compound  method  remark  result  lab value
junction between PbHfxGe1−xO3 (x = 0.25) and NaSbO3 on a (001) Ba0.5Sr0.5TiO3 substrate  a dielectric-dependent hybrid + spin-orbit coupling  this method failed a lab check: barrier for electrons  conduction band discontinuity ΔEc (positive if higher in the second layer) -1.45 eV  -
junction between In0.4375Ga0.5625As0.1875P0.8125 and In0.5625Al0.25Ga0.1875As0.0625P0.9375 on a (001) GaAs substrate  HSE06 + spin-orbit coupling  -  conduction band discontinuity ΔEc (positive if higher in the second layer) 0.154 eV; valence band discontinuity ΔEv (positive if higher in the first layer) 0.187 eV; calculated Eg(first layer) 1.74 eV; calculated Eg(second layer) 2.08 eV  -
junction between Si and Ge on a (110) Si0.5625Ge0.4375 substrate  HSE06 + spin-orbit coupling  -  conduction band discontinuity ΔEc (positive if higher in the second layer) 0.379 eV; valence band discontinuity ΔEv (positive if higher in the first layer) -0.854 eV; calculated Eg(first layer) 0.995 eV; calculated Eg(second layer) 0.520 eV  the interface of Ge with Si: valence band offset 0.78 eV (in size, unstrained, derived from SiGe alloy core levels assumed as reference, spatially resolved EELS); the interface of Si with Ge: conduction band offset 0.26 eV (in size, capacitance-voltage)
In0.125Ga0.875As0.25Sb0.75/AlAs0.125Sb0.875 on InAs(001)  HSE06 + spin-orbit coupling  -  conduction band discontinuity ΔEc (positive if higher in the second layer) 0.736 eV; valence band discontinuity ΔEv (positive if higher in the first layer) 0.417 eV; calculated Eg(first layer) 0.344 eV; calculated Eg(second layer) 1.50 eV  -